Simulation summary

CsCdPuTe3 (cesium cadmium plutonium telluride) (space group Cmcm) | r2SCAN+rVV10 | closest Cd–Te contact distance: 2.80 Å | closest Pu–Te contact distance: 3.17 Å | closest Cs–Te contact distance: 3.81 Å
LaPd2Al9 intermetallic (space group I41/amd) | r²SCAN | mean La Bader volume: 22.9 Å³ | mean Pd Bader volume: 28.5 Å³ | mean Al Bader volume: 14.0 Å³
C10H14Cl4N4Zn (space group C2/c) | HSE | theoretical energy gap: 4.00 eV
ordered Zr0.5Ti0.5Bi2 (space group I422) | r2SCAN+rVV10 | imaginary dielectric function ε_2 (interband only) at 0.5 eV: 56 | imaginary dielectric function ε_2 (interband only) at 0.75 eV: 43 | imaginary dielectric function ε_2 (interband only) at 1 eV: 40 | imaginary dielectric function ε_2 (interband only) at 1.25 eV: 37 | imaginary dielectric function ε_2 (interband only) at 1.5 eV: 31 | imaginary dielectric function ε_2 (interband only) at 2 eV: 31